{"compound": "ZrSn2S6", "system": "2D slab", "method": "HSE06@PBE", "calculated smallest direct gap [eV]": 2.448}
{"compound": "Na4TeO5", "space_group": "P-1", "system": "at 8 GPa", "method": "HSE06@PBE", "calculated smallest direct gap [eV]": 4.213}